According to dielectric-dependent PBE0, the a-Lu2O3/Ge interface (remark: a learned potential made the glass; this method failed its lab check) has a calculated forbidden gap width of the dielectric of 5.494 eV. At the dielectric-dependent PBE0 level, the a-Ti0.6Zr0.4O1.22N0.52/4H-SiC interface (remark: a learned potential made the glass) shows a calculated forbidden gap width of the dielectric of 3.256 eV. According to dielectric-dependent PBE0, amorphous Al0.8Y0.2O1.29N0.14 on 4H-SiC (remark: a learned potential made the glass) has a calculated forbidden gap width of the dielectric of 6.094 eV. At the dielectric-dependent PBE0 level, the a-Zn0.8Al0.2O1.1/GaSb interface (remark: a learned potential made the glass; this method failed its lab check) shows a calculated forbidden gap width of the dielectric of 3.922 eV. According to dielectric-dependent PBE0, the a-B0.6Ti0.4O1.46N0.16/InP interface (remark: a learned potential made the glass; this method failed its lab check) has a calculated forbidden gap width of the dielectric of 5.500 eV. According to dielectric-dependent PBE0, the a-Ti0.8Nb0.2O2.1/SiGe3 interface (remark: a learned potential made the glass; this method failed its lab check) has a calculated forbidden gap width of the dielectric of 4.671 eV. At the dielectric-dependent PBE0 level, the a-TiO1.71N0.19/GaN interface (remark: a learned potential made the glass) shows a calculated forbidden gap width of the dielectric of 3.912 eV. At the dielectric-dependent PBE0 level, the a-Mg0.6Ta0.4O1.6/4H-SiC interface (remark: a learned potential made the glass) shows a calculated forbidden gap width of the dielectric of 6.568 eV. At the dielectric-dependent PBE0 level, amorphous AlN on 4H-SiC (remark: a learned potential made the glass) shows a calculated forbidden gap width of the dielectric of 3.639 eV. At the dielectric-dependent PBE0 level, the a-Si0.6Ta0.4O1.6N0.4/WS2 monolayer interface (remark: a learned potential made the glass; this method failed its lab check) shows a calculated forbidden gap width of the dielectric of 5.468 eV. At the dielectric-dependent PBE0 level, the a-P0.7Al0.3O1.89N0.21/GaN interface (remark: a learned potential made the glass) shows a calculated forbidden gap width of the dielectric of 8.773 eV. According to dielectric-dependent PBE0, amorphous Al0.8Er0.2O1.5 on 4H-SiC (remark: a learned potential made the glass; 4f levels left out) has a calculated forbidden gap width of the dielectric of 6.825 eV. According to dielectric-dependent PBE0, amorphous Ti0.6Ta0.4O2.2 on Si (remark: a learned potential made the glass; this method failed its lab check) has a calculated forbidden gap width of the dielectric of 4.979 eV. At the dielectric-dependent PBE0 level, the a-ZrO2/MoSe2 monolayer interface (remark: a learned potential made the glass; this method failed its lab check) shows a calculated forbidden gap width of the dielectric of 5.448 eV. At the dielectric-dependent PBE0 level, the a-B0.7Y0.3O1.5/4H-SiC interface (remark: a learned potential made the glass) shows a calculated forbidden gap width of the dielectric of 8.101 eV. At the dielectric-dependent PBE0 level, the a-SiZnO3/InGaAs2 interface (remark: a learned potential made the glass; this method failed its lab check) shows a calculated forbidden gap width of the dielectric of 6.405 eV.